intermetallic RuIr3Co3 (space group #176), Fe atom occupying a Ru lattice site (Fe_Ru), substituted fraction x = 1/4 by GGA-PBEsol -> density of states within about 0.4 eV of the Fermi level 1.318 states/eV per atom, spin polarisation near the Fermi level 6.39 %, largest spin moment on one atom 2.556 μB
intermetallic VRh6Ga (space group #123) by AM05 -> density of states within about 0.4 eV of the Fermi level 0.932 states/eV per atom
CuK2Rb3AsP (space group #160) by HSE -> energy of formation -0.3 eV per atom
Zn7S6Te (space group R3m), neutral Te-on-Zn antisite (site 7 of 7), 42-atom cell, from the pure elements by GGA-PBEsol -> defect formation energy 2.7 eV
cesium gold sulfide CsAuS2 (space group #127) by GGA-PBEsol -> hole mass (harmonic mean over directions) 1.056 m_e, shear modulus (Hill average) 12.68 GPa, Young's modulus (Hill average) 32.66 GPa, elastic constant C11 32.77 GPa, elastic constant C12 14.81 GPa, elastic constant C13 12.96 GPa
zirconium palladium arsenide ZrPd5As (space group #123), neutral As on the Pd site (As_Pd) (12-fold site), 28-atom supercell by r²SCAN -> mean outward shift of the defect site's first shell of neighbours 0.042 Å, largest shift of a host atom 0.063 Å
CuH6N2Br (space group #15), Zn atom occupying a Cu lattice site (Zn_Cu), substituted fraction x = 1/4 by r2SCAN+D3(BJ) -> substitution energy 1.2 eV
Al3In3As4Sb2 (space group #21), neutral missing Sb atom (V_Sb), 24-atom simulation cell, with respect to the elemental phases by PET-OMAD-S (machine-learned potential) -> defect formation energy 2.3 eV